First-principles data

## Ga2ZnNi (Cmcm, No. 63)
r2SCAN meta-GGA results
ħω_p (intraband, unscreened): 5.67 eV
unscreened plasma energy (minimum over polarisation directions): 5.33 eV
ħω of the lowest plasmon: 15.25 eV
solar absorptance of an opaque sample: 38 %
daylight transmission at 10 nm thickness: 13 %
width of the hyperbolic frequency range: 0.00 eV

## Pt3Cu4Zn (Immm)
r2SCAN meta-GGA results
ħω_p (intraband, unscreened): 5.10 eV
unscreened plasma energy (minimum over polarisation directions): 4.48 eV
−ε_1/ε_2 at 633 nm: 0.48
solar absorptance of an opaque sample: 33 %
daylight transmission at 10 nm thickness: 21 %
width of the hyperbolic frequency range: 0.00 eV

## Cu8Si (I4/mmm, No. 139)
r2SCAN meta-GGA results
ħω_p (intraband, unscreened): 7.49 eV
unscreened plasma energy (minimum over polarisation directions): 7.27 eV
−ε_1/ε_2 at 633 nm: 2.3
solar absorptance of an opaque sample: 21 %
daylight transmission at 10 nm thickness: 43 %
avg. Im ε_inter for λ from 800 to 2500 nm: 37

## AlGa2PdY (I-4m2, No. 119)
r2SCAN meta-GGA results
ħω_p (intraband, unscreened): 4.71 eV
unscreened plasma energy (minimum over polarisation directions): 4.63 eV
ħω of the lowest plasmon: 14.56 eV
−ε_1/ε_2 at 633 nm: 0.03
solar absorptance of an opaque sample: 44 %
daylight transmission at 10 nm thickness: 31 %